First-principles data

| formula | space group | method | result |
|---|---|---|---|
| ZrAgAl | P-62m | OFR2 | volume per atom 18.4 A^3/atom |
| TaAu2 | Immm | GGA-PBEsol | enthalpy of formation -0.11 eV/atom |